Computed values

## HfZr2TiS8 in Pm, sheet, 2 layers
HISS results
remark: doubtful
mean electron effective mass: 0.54 m_e

## Sr3PdSn3Bi2 in P31m, neutral vacancy on the Sn sublattice, 27-atom supercell, elemental reference states
HSE06 results
remark: doubtful: it includes the strain energy of another functional's geometry
formation energy: 0.44 eV

## HfZrTa2Ge2 in I4mm
mBEEF results
density of states within about 0.4 eV of the Fermi level: 0.482 states/eV per atom

## (111) L12 Ni3Sn surface, t_film = 8.5 Å
r²SCAN results
mean distance to the nearest neighbour: 2.529 Å
distance between the film's outermost nuclei: 6.821 Å
shortest distance between two atoms: 2.504 Å

## PbCd3S4 in Pm
HSE06 results
calculated widest gap near the Fermi level: 1.790 eV
calculated gap between filled and empty levels: 1.790 eV

## (100) BeCu2Br4 surface in I-42m, t_film = 8.4 Å
PBEsol results
surface energy: 0.15 J/m2

## CaIrGa3 in I4mm, neutral Ca antisite on the Ga site (8-fold site), 25-atom supercell, elemental reference states
HSE06 results
remark: doubtful: it includes the strain energy of another functional's geometry
formation energy: 1.14 eV

## Ta3Mo2 in R-3m
HSE06 results
density of states within about 0.4 eV of the Fermi level: 0.628 states/eV per atom

## In2Al3N5 in I-4m2, P incorporated on the N sublattice (site 3 of 3), substitution level 1/25
B3PW91 results
calculated widest gap near the Fermi level: 2.509 eV
calculated gap between filled and empty levels: 2.509 eV

## GeSi7C7Sn in R3m, As incorporated on the C sublattice (site 4 of 7), 14.3% As substitution
rMS-RPBEl results
density of states within about 0.4 eV of the Fermi level: 0.163 states/eV per atom

## Ca2Cu3, (10-10) thin film, thickness of about 11 Å, with substitution of the outermost Ca by Sr
r²SCAN results
remark: doubtful
density of states within about 0.2 eV of the Fermi level: 0.596 states/eV per atom

## Mg4Ag2Au4InHg in P2/m
HSE06 results
formation energy: -0.39 eV/atom

## (100) Ti5WZn2 surface in I4/mmm, t_film = 6.8 Å
HISS results
work function: 4.49 eV

## (010) YO2 surface in C2/m, t_film = 9.3 Å
HSE06 results
calculated band gap: 3.78 eV

## Hf2SnS4Se2 in Cm, neutral vacancy on the Hf sublattice (site 2 of 2), cell size N_atoms = 27
r2SCAN+D3(BJ) results
mean outward shift of the defect site's first shell of neighbours: -0.335 Å
largest shift of a host atom: 2.115 Å

## (11-20) Cu3Al surface in P3m1, t_film = 6.6 Å
PBEsol results
work function: 4.41 eV